La2IrPd [P4/mmm], (110) slab, 7.6 Å film | PET-OMAD-S (machine-learned potential) | surface energy σ 0.84 J/m^2
Cd2Zn3Se2Te3 [Cm], (010) slab, 4.3 Å film | PBEsol | surface energy σ 0.27 J/m^2
Rb2PdF3Cl [Amm2], (110) surface, 5.3 Å film | PET-MAD-S 1.6 (machine-learned potential) | surface energy σ 0.33 J/m^2
NiAl2 [I4/mmm], (100) slab, 8.0 Å film | EAM (force field) | surface energy σ 1.36 J/m^2
ZnAl2Se4 [I-42m], (101) slab, 14.6 Å film | HSE06 | surface energy σ 0.55 J/m^2
In2Ga3AsSb4 [R3m], (11-20) surface, 4.4 Å film | r2SCAN | surface energy σ 0.41 J/m^2
Ba6Mg2In [Fmmm], (100) slab, 6.1 Å film | r2SCAN+SOC (remark: doubtful: it includes the strain energy of another functional's geometry) | surface energy σ 0.37 J/m^2
SrNi2Si [Pmmn], (100) slab, 7.9 Å film | r2SCAN+rVV10 | surface energy σ 1.55 J/m^2
SnGe4C [Cm], (010) slab, 5.7 Å film | PBEsol | surface energy σ 0.90 J/m^2
PdTl2Cl6 [Fm-3m], (110) slab, 13.7 Å film | PBEsol | surface energy σ 0.10 J/m^2
TiHfNbC3 [I4mm], (110) slab, 6.7 Å film | PET-OMAD-S (machine-learned potential) | surface energy σ 1.80 J/m^2
Ca3Pt4Ga2 [C2/m], (010) slab, 8.5 Å film | HSE06 (remark: doubtful: it includes the strain energy of another functional's geometry) | surface energy σ 1.13 J/m^2
In3Al2N3P2 [Cm], (010) slab, 7.2 Å film | r2SCAN+rVV10 | surface energy σ 1.07 J/m^2
TaCu2Al [P4mm], (110) slab, 6.0 Å film | WC (remark: doubtful: it includes the strain energy of another functional's geometry) | surface energy σ 2.34 J/m^2
MoPt6Ni5 [Immm], (001) slab, 5.7 Å film | r2SCAN (remark: doubtful) | surface energy σ 2.23 J/m^2
MgNi2Al [Fm-3m], (110) surface, 8.3 Å film | PBEsol | surface energy σ 1.53 J/m^2
Ga3Al2SbN3As3 [P31m], (10-10) slab, 5.1 Å film | r2SCAN | surface energy σ 0.34 J/m^2
Pd2Au [C2/c], (001) slab, 9.2 Å film | PBEsol | surface energy σ 1.37 J/m^2
Sc2Co2Zn [Immm], (100) slab, 7.9 Å film | PET-OMat-S (machine-learned potential) | surface energy σ 1.49 J/m^2
CdZnS2 [I-42d], (110) surface, 6.0 Å film | HSE06 | surface energy σ 0.46 J/m^2
CoNiAs [Pnma], (010) slab, 3.5 Å film | PBEsol | surface energy σ 1.71 J/m^2
NbRu6Al5 [Immm], (001) slab, 6.4 Å film | HSE06 (remark: doubtful: it includes the strain energy of another functional's geometry) | surface energy σ 2.46 J/m^2
VCo5 [Cmmm], (010) surface, 10.5 Å film | vdW-DF-cx (remark: doubtful: it includes the strain energy of another functional's geometry) | surface energy σ 3.29 J/m^2
TiCo [Pnma], (100) slab, 13.0 Å film | r2SCAN | surface energy σ 2.47 J/m^2
VAl12 [Im-3], (001) slab, 11.3 Å film | PBEsol | surface energy σ 1.25 J/m^2
AuSn2Bi [R-3m], (11-20) slab, 4.2 Å film | PBEsol | surface energy σ 0.47 J/m^2
YbNiGa [Pnma], (001) surface, 14.7 Å film | HSEsol (remark: doubtful: it includes the strain energy of another functional's geometry) | surface energy σ 1.25 J/m^2
MoCS [Cmc21], (010) slab, 15.1 Å film | PET-OMat-S (machine-learned potential) | surface energy σ 0.45 J/m^2
CoPtGe4 [R-3m], (11-20) slab, 8.1 Å film | BEEF-vdW (remark: doubtful: it includes the strain energy of another functional's geometry) | surface energy σ 0.81 J/m^2
YCuP [I41md], (110) surface, 4.1 Å film | MACE-MPA-0 (machine-learned potential) | surface energy σ 1.25 J/m^2
La2Y2Ge2O [I4/mmm], (100) surface, 4.5 Å film | PBEsol | surface energy σ 1.02 J/m^2
TaMo5 [P-3m1], (10-10) slab, 3.9 Å film | r2SCAN+D3(BJ)-ATM+SOC (remark: doubtful: it includes the strain energy of another functional's geometry) | surface energy σ 3.40 J/m^2